DFT results

## initially bare Ag(100), after adsorbing 0.8 Br per nm², reaction Br(g) → Br(surface), 1.33 nm² cell
rev-vdW-DF2//r2SCAN+rVV10 results
remark: r2SCAN+rVV10 missed its lab check
mean reaction energy (from zero up to this coverage): -2.96 eV